added chlorine atom in amorphous Ru72B28, single cell, bottleneck of the minimum-barrier percolating pathway, d(Ru) = 2.16, 2.16, 2.19, 2.67 Å, no zero-point correction / PBEsol on rescaled r2SCAN geometries (remark: not checked against measurements; a most stable site has a host atom moved to another place, and a lower one may have been missed; one hop may have a higher saddle; for H in metallic glasses such barriers are mostly above the measured ones; a learned potential made the glass) / activation energy for diffusion Qd 2.88 eV
indium zinc oxide (amorphous, 2 In per 1 Zn), O atom (of those within 4 Å) whose 1s level changes most at an O vacancy (charge +2) / LAK on r2SCAN geometries (remark: such values missed their lab check; a learned potential made the glass; some sites aren't minima in HSE06; some sites include a lasting rearrangement of the glass) / mean abs(C_Q) of ¹⁷O over 4 sites coordinated by 3 In 3.78 MHz / mean absolute nuclear quadrupole coupling constant C_Q of oxygen-17 across the 9 sites bonded to 3 indium and 1 zinc neighbours 2.28 MHz / mean abs(C_Q) of ¹⁷O over 12 sites coordinated by 4 In 2.57 MHz
Ni(CH2CHCH2)Cp adsorbed on Si-terminated NiSi2(111) precovered with 7.8 Cl per nm², lateral cell area: 1.15 nm² / optB88-vdW//rev-vdW-DF2 (remark: a rough estimate, and no saddle; the path's top lies elsewhere) / energy barrier for the molecule to penetrate the adlayer, relative to the gas phase 1.55 eV
GaN, pair made of a N-site vacancy and a Be substitutional on Ga, q = +1, S = 1/2, approximately C_3v symmetry / HSE06 (remark: this charge is never the stable one) / summed spin population Σρ(Be) 0.03 electrons / summed spin population Σρ(Ga) 0.64 electrons / summed spin population Σρ(N) 0.33 electrons
bare Co(0001) slab, surface Co atom (bonded to 9 Co, and to C of the adsorbate; 0.1 Å above the adsorbate-free surface's top heavy atom; one of 3 alike) beside intact adsorbed CO, θ = 1.19 nm⁻² / PBEsol ΔSCF on r2SCAN+rVV10 geometries (remark: its calibration, in a metal, may not carry over; about the mean of a spin-split line) / Co 2p3/2 core-level binding energy (CLBE, Fermi-level reference, aligned to one measured peak) 778.21 eV
AlSc in Pm-3m, #221, free-standing wire, 1.52 nm across and running along [100],, wire stoichiometry Al16Sc16, 32 atoms in the 1D unit cell, temperature 300 K, axial current flow / PBEsol on rescaled r2SCAN geometries (remark: not checked against measurements) / G_ball 7.66 G₀ / G_ballistic/A 0.331 ×10¹⁵ S/m² / per-area ballistic conductance ratio (G/A)/(G/A)_bulk 0.890 / conductivity ratio σ/σ_bulk assuming equal, constant relaxation times 0.535 / majority-spin ballistic conductance fraction G_maj/(G_maj + G_min) 50 %
F-43m ZnSe host with iodine incorporated at 1.56% of the selenium lattice positions (3.4×10²⁰ cm⁻³), periodic impurity array (q = 0), undoped r2SCAN latt. params., site sym. -43m / r²SCAN (remark: not checked against measurements) / average distance from I to its nearest neighbors 2.784 Å / I offset from the regular lattice position 0.00 Å / mean undoped-host bond length at the substitution site 2.454 Å
reaction Al(CH3CH(CH2)CH3)3* → Al(CH3CH(CH2)CH3)2* + CH3CH(CH2)CH3* on Al-terminated θ-CuAl2(001) precovered with 1.1 iPr-amd per nm², 1.83 nm² cell, iPr-amd: N,N'-diisopropylacetamidinate / harmonic transition-state theory on RPBE//rev-vdW-DF2 (remark: an adsorbed state may be short-lived; the layer rearranges into a higher form than its reference, and a lower one may exist; the barrier may be far too high, as the top wasn't joined to the reactant; no saddle, as the path falls straight to the products; may be too fast, as any rise to the separated fragments isn't counted; the reactant is unbound in this method, so this means little) / log10 of the forward rate constant in s⁻¹ at 200 °C -4.0 / log10 of the forward rate constant in s⁻¹ at 300 °C -1.4 / log10 of the forward rate constant in s⁻¹ at 400 °C 0.4
Si(100)-(2×1), with one NH2 and one H on each dimer, and every NH2 on the same side of the row, band of the Si-N stretch of NH2 bonded to Si (3 modes per cell) at the reacting site before the step N-H* + SiMe3(NMe2) → N-SiMe3* + HNMe2, 1.2 nm² cell / r2SCAN+rVV10 (remark: not checked against measurements) / absolute IR intensity A per cell (E-field perpendicular to the surface) 36 km/mol
indium gallium oxide (amorphous, 3 In per 1 Ga), Ga atom (bonded to 4 O; 2.95 Å from the defect) at an O vacancy with one H 2.6 Å away (charge -1; as H on metal; the missing O was bonded to 3 In; the metals nearest to the vacant site are In at 1.6 Å, In at 2.2 Å, In at 2.5 Å, In at 2.8 Å and Ga at 3.0 Å) / HSE06 on r2SCAN geometries (remark: such values missed their lab check; a learned potential made the glass; it may ionize in a larger cell; metals trap two of the electrons, and in HSE06 such forms are almost never as stable as charge +1; the sign means little, as η is near 1) / C_Q(⁷¹Ga) 9.3 MHz
hydroxylated m-ZrO2(-111) at a bridging OH coverage of 4.5 nm⁻², C atom (in CH3AlCl; bonded to 3 H and Al) of the adsorbed product of the step O-H* + AlMe2Cl → O-AlMeCl* + CH4, θ = 0.75 nm⁻² / PBEsol ΔSCF on r2SCAN+rVV10 geometries (remark: its lab check passed, but had no case like this; the product may have lower forms) / C 1s BE (vs. E_vac of the adsorbate-free surface, one-point calibration to experiment) 288.28 eV
amorphous In-Ga oxide (In:Ga = 1:1), O atom (bonded to 1 In and 2 Ga; 3.73 Å from the defect) at an O vacancy (charge 0; the missing O was bonded to 1 In and 2 Ga; nearest metals In at 1.5 Å, Ga at 1.8 Å, Ga at 2.5 Å, Ga at 3.0 Å and Ga at 3.6 Å) / r²SCAN (remark: not checked against measurements; a learned potential made the glass; with the core hole its sign may differ) / O 1s binding energy shift without final-state effects, relative to the O average in the defect-free film 0.28 eV / change in the atom's initial-state O 1s binding energy on introducing the defect 0.04 eV
4H-SiC:Cd (P63mc, [Cd] = 3.0×10²¹ cm⁻³, 6.25% of C sites), neutral impurity under periodic boundary conditions, hexagonal-layer site surrounded by 4 Si, site-symmetry group 3m, cell held at the undoped r2SCAN lattice, without spin-orbit coupling / r²SCAN (remark: not checked against measurements; the structure may be peculiar to so small a cell; another form is close in energy, and other methods may prefer it; one dopant per cell can't show mixed charge states) / number of mobile carriers per dopant in the bands of the host 0.00
third transition state in the aqueous cleavage of the Si-Si bond of SiF3-Si(SiH3)2GeH3 (a cluster model of SiGe) by HF, 3 further explicit waters, etchant at 1 mol/L, associative path; at this point: Si-Si breaks and H transfer / B3LYP-D4/C-PCM / Si-Si bond distance (bond to the leaving group) 3.172 Å / absolute value of the imaginary frequency 54 cm-1
reaction of MoF6 with HBr to form MoBrF5 and HF in the gas phase / PBE0-D3(BJ)//ωB97X-D3(BJ) (remark: the same calculation in ωB97M-V missed its lab check on transition metals' reaction enthalpies) / enthalpy of reaction at 298 K 22.6 kJ mol⁻¹
Cp adsorbed on Si-terminated PtSi(011) (axes b < a < c) precovered with 15.8 Si per nm², lateral cell area: 1.58 nm² / rev-vdW-DF2 (remark: the search may have missed a lower arrangement of the layer) / d_min(C–Si), adsorbate C to surface Si 1.94 Å / longest C–C bond in the adsorbed species 1.57 Å